First-principles data

Within DFT-r2SCAN, Zr at the Σ5 (310)[001] symmetric tilt grain boundary in fcc Al (most stable site, one solute atom per 1.01 nm²) (remark: may depend on the cell's size) is found to have a shortest Zr-Al distance from the solute of 2.90 angstrom and a site volume of the Zr solute from Voronoi tessellation of 20.1 Å³.